Calculations on substitutional tin at the Σ7 (321)[-111] symmetric tilt grain boundary of fcc Au (one Sn atom per 0.32 nm² of GB area, tension normal to the GB at 0 K, lateral lattice parameters fixed, 44-site bicrystal, minimum width 5.1 Å, GB spacing 12 Å, strain relative to the length of the clean bicrystal) with DFT-r2SCAN yield a d_Au–Au, most-stretched bond, at σ$_{max}$ of 3.92 Å, a largest empty-sphere radius at the maximum stress, measured to nuclear centres of 2.5 Å and a maximum transverse slip between neighbouring atoms at the ideal strength point of 0.6 Å.